compound	method	remark	energy of the configuration with broken surface bonds relative to the lowest-energy intact one [eV]
Re_5 supported on hydroxylated α-Al2O3 (0001) with 15.3 bridging OH/nm²	r2SCAN+rVV10	this method missed its lab check; reactions weren't searched for, so a lower one may exist	-1.59
a 4-atom Nb cluster on TiN(111), with a full layer of O in the places of the next N	r2SCAN+rVV10	an idealized termination; this method missed its lab check; reactions weren't searched for, so a lower one may exist	-1.72